Computed values

## Al2O3 on As-terminated In0.5Ga0.5As(001), As dangling bond (backed by one Al, one Ga and one In) with added OH (charge 0; 0.6 Å into the In0.5Ga0.5As from the interface; nearest its centre are O at 0.6 Å, H at 1.1 Å and As at 1.5 Å) in a stack
PBEsol on HSE06 geometries results
remark: atoms' shifts narrowly missed their lab check; one small model of the interface; the alloy is an ordered stand-in
defect-induced Al 2p core-level binding-energy shift without final-state effects, for an individual atom 3.9 Å from the defect centre: 0.06 eV
defect-induced In 3d core-level binding-energy shift without final-state effects, for an individual atom 4.0 Å from the defect centre: 0.04 eV
defect-induced O 1s core-level binding-energy shift without final-state effects, for an individual atom 4.2 Å from the defect centre: -0.07 eV
defect-induced O 1s core-level binding-energy shift without final-state effects, for an individual atom 4.4 Å from the defect centre: -0.01 eV
defect-induced initial-state O 1s binding-energy shift for one atom 4.5 Å from the defect center (lower-valued of 2 site types at that distance): -0.05 eV
defect-induced initial-state O 1s binding-energy shift for one atom 4.5 Å from the defect center (higher-valued of 2 site types at that distance): 0.02 eV

## Al2O3-on-Al0.25Ga0.75N heterostructure with (0001) substrate orientation, Ga dangling bond (backed by three N) with added F (charge 0; 0.2 Å into the Al0.25Ga0.75N from the interface at the Ga face (0001) of Al0.25Ga0.75N; nearest its centre are F at 0.9 Å, Ga at 0.9 Å and N at 2.2 Å) in a stack
PBEsol on HSE06 geometries results
remark: atoms' shifts narrowly missed their lab check; one small model of the interface; the glass has partly ordered
defect-induced Al 2p core-level binding-energy shift without final-state effects, for an individual atom 3.5 Å from the defect centre: 0.11 eV
defect-induced Al 2p core-level binding-energy shift without final-state effects, for an individual atom 3.7 Å from the defect centre: 0.06 eV
mean defect-induced chemical shift of the gallium 2p binding energy (initial state, 2 atoms at 3.8 Å from the defect centre): 0.17 eV
defect-induced N 1s core-level binding-energy shift without final-state effects, for an individual atom 3.8 Å from the defect centre: 0.17 eV
defect-induced Al 2p core-level binding-energy shift without final-state effects, for an individual atom 4.1 Å from the defect centre: -0.18 eV

## Al2O3 film on (0001)-oriented 4H-SiC, interstitial H (charge -1; 2.8 Å into the amorphous Al2O3 from the interface at the Si face (0001) of 4H-SiC; nearest its centre are H at 0.0 Å, Al at 1.8 Å and Al at 1.8 Å) in a stack
PBEsol on HSE06 geometries results
remark: atoms' shifts narrowly missed their lab check; one small model of the interface; includes a wider rearrangement of the stack; atoms move off their sites
defect-induced initial-state Al 2p binding-energy shift for one atom 1.8 Å from the defect center (lower-valued of 2 site types at that distance): -0.95 eV
defect-induced initial-state Al 2p binding-energy shift for one atom 1.8 Å from the defect center (higher-valued of 2 site types at that distance): -0.63 eV
defect-induced O 1s core-level binding-energy shift without final-state effects, for an individual atom 2.2 Å from the defect centre: -0.72 eV
defect-induced O 1s core-level binding-energy shift without final-state effects, for an individual atom 2.3 Å from the defect centre: -1.18 eV
defect-induced O 1s core-level binding-energy shift without final-state effects, for an individual atom 2.4 Å from the defect centre: -0.82 eV
defect-induced initial-state O 1s binding-energy shift for one atom 2.6 Å from the defect center (lower-valued of 2 site types at that distance): -1.43 eV

## Ti3AlC(001)/a-HfO2/Ti3AlC(001) stack, interstitial O (1.8 Å into the amorphous HfO2 from the electrode's outer plane; nearest its centre are O at 0.0 Å, Al at 1.8 Å and Hf at 2.0 Å) in a stack
PBEsol on r²SCAN geometries results
remark: atoms' shifts narrowly missed their lab check; one small model of the interface; the stack's own moments are left out
defect-induced Al 2p core-level binding-energy shift without final-state effects, for an individual atom 1.8 Å from the defect centre: 0.42 eV
defect-induced Hf 4f core-level binding-energy shift without final-state effects, for an individual atom 2.0 Å from the defect centre: 0.06 eV
defect-induced Hf 4f core-level binding-energy shift without final-state effects, for an individual atom 2.1 Å from the defect centre: -0.06 eV
mean initial-state O 1s core-level shift (CLS) in binding energy due to the defect for 2 atoms at 2.7 Å from its centre (lower in value of 2 inequivalent sets there): -0.17 eV
defect-induced initial-state O 1s binding-energy shift for one atom 2.7 Å from the defect center (higher-valued of 2 site types at that distance): -0.03 eV
defect-induced O 1s core-level binding-energy shift without final-state effects, for an individual atom 2.8 Å from the defect centre: -0.09 eV